Q: What does WC give for ordered Sr0.5Ca0.5Mg2AsP (Cmmm, orthorhombic) (remark: doubtful: it includes the strain energy of another functional's geometry)?
A: The energy of mixing ΔE_mix (reference states: SrMg2AsP and CaMg2AsP, both in space group Cmmm) is 1.396 meV/atom.

Q: What does HSE06+D3(BJ) give for a selenium substitutional on tellurium in PtTe (R-3m, rhombohedral) (1-in-26 replacement)?
A: The substitutional energy is 0.26 eV.

Task: estimate the HSE06 result for a (110)-oriented MnFe3PtPd surface (Pmm2, orthorhombic) (t_film = 8.5 Å).
Answer: work function φ 4.52 eV

Q: What does PBEsol give for a neutral gallium vacancy defect in MgGaSnN3 (Cc, monoclinic) (36-atom simulation cell)?
A: The total magnetic moment per cell is 3 μB and the highest spin moment of any atom is 0.624 μB.

Task: estimate the LDA result for ordered Nb2W0.5Mo2.5 (P4/mmm, tetragonal).
Answer: calculated band gap 0.00 eV

Task: estimate the HSE06 result for neutral antisite cesium on the potassium sublattice in CsK2Br3 (Immm, orthorhombic) (30-atom simulation cell).
Answer: calculated widest band gap in the vicinity of the Fermi level 5.439 eV and calculated energy separation between the highest filled and lowest empty states 5.439 eV

Q: What does r2SCAN+D3(BJ)-ATM+SOC give for CaMgAg5 (I-4m2, tetragonal)?
A: The density of states within about 0.4 eV of the Fermi energy is 0.352 states/eV per atom.

Q: What does AM05 give for a (010)-oriented YHfNi2Al4 surface (Amm2, orthorhombic) (t_film = 8.1 Å)?
A: The work function φ is 3.77 eV.

Q: What does r2SCAN+D3(BJ) give for a neutral germanium vacancy defect in SnGe2N4 (Fd-3m, cubic) (28-atom supercell, referenced to the pure elements)?
A: The formation enthalpy is 8.07 eV.

Task: estimate the HSE06 result for a neutral C vacancy (site 1 of 2) in Ta6CoC3S6 (C2/m) (32-atom cell).
Answer: density of states within about 0.4 eV of the Fermi energy 0.286 states/eV per atom, near-E_F spin polarization -8.52 %, total magnetic moment per cell 3.013 μB and highest spin moment of any atom 1.931 μB

Task: estimate the r2SCAN+SOC result for P substituting for N (site 4 of 4) in Nb5WC2N4 (P3m1) (1 in 16).
Answer: density of states within about 0.4 eV of the Fermi energy 0.293 states/eV per atom

Q: What does r²SCAN give for a (010)-oriented Y2CoSi2 surface (C2/m, monoclinic) (t_film = 8.2 Å)?
A: The average nearest-neighbor distance is 2.520 Å, the film thickness measured between the outermost atomic centers is 6.344 Å and the shortest interatomic distance is 2.243 Å.

Task: estimate the r²SCAN result for a zinc substitutional on palladium (next to 8 Ni and 4 Pd) in PtPd3Ni4 (C2/m, monoclinic) (1-in-12 replacement) (remark: doubtful: the cells may be in different spin or electronic states, so their differences needn't come from the stated change).
Answer: density of states within about 0.4 eV of the Fermi energy 0.943 states/eV per atom, near-E_F spin polarization -64.48 % and highest spin moment of any atom 0.977 μB

Q: What does r²SCAN give for TaWGeSi3 (P4mm)?
A: The density of states within about 0.4 eV of the Fermi energy is 0.220 states/eV per atom.

Q: What does r2SCAN+rVV10 give for a germanium substitutional on bismuth (site 1 of 2) in Sr2Bi2O5 (Pnma, orthorhombic) (1-in-8 replacement)?
A: The total magnetic moment per cell is 1 μB and the highest spin moment of any atom is 0.126 μB.

Q: What does HSE06 give for Zn2SnSiN4 (Pmn21)?
A: The unit-cell parameter a is 6.342 Å, the lattice parameter b is 5.638 Å, the unit cell dimension c is 5.250 Å, the theoretical density is 5.901 g/cm³, the average nearest-neighbor distance is 1.857 Å and the shortest interatomic distance is 1.743 Å.

Q: What does mBEEF give for a palladium substitutional on tin in Ti2Sn (P63/mmc, hexagonal) (8.33% Pd doping)?
A: The density of states within about 0.4 eV of the Fermi energy is 0.954 states/eV per atom.

Task: estimate the HSE12 result for Fe2Pd8Ag (C2/m).
Answer: calculated band gap 0.00 eV

Task: estimate the PET-OMAD-S (machine-learned potential) result for SrMg4 (I4/m).
Answer: C44 15.08 GPa, Poisson's ratio (Hill) 0.276, aggregate compressional wave velocity V_P 4.350 km s⁻¹, transverse sound velocity v_t of the polycrystalline aggregate 2.418 km s⁻¹ and elastic Debye temperature θ_D 266.2 K

Task: estimate the PBEsol result for a (101)-oriented Rb2PoCl6 surface (I4/m, tetragonal) (t_film = 11.9 Å).
Answer: electron affinity χ 3.49 eV

Task: estimate the r²SCAN result for a neutral Li interstitial in Ge5Si2C (Cm) (32-atom cell, from the pure elements).
Answer: formation enthalpy 0.11 eV

Task: estimate the AM05 result for an oxygen substitutional on nitrogen (next to 6 Ta) in Ta2Nb2CN3 (P-3m1, trigonal) (16.7% O doping).
Answer: density of states within about 0.4 eV of the Fermi energy 0.393 states/eV per atom

Task: estimate the r²SCAN result for a (100)-oriented Ir3Ni surface (I4/mmm, tetragonal) (t_film = 7.5 Å).
Answer: work function φ 5.47 eV

Q: What does r²SCAN give for a (0001)-oriented Fe2Co2Al surface (R-3m, rhombohedral) (t_film = 12.4 Å)?
A: The density of states within about 0.2 eV of the Fermi energy is 0.541 states/eV per atom, the near-E_F spin polarization is -34.77 % and the highest spin moment of any atom is 3.009 μB.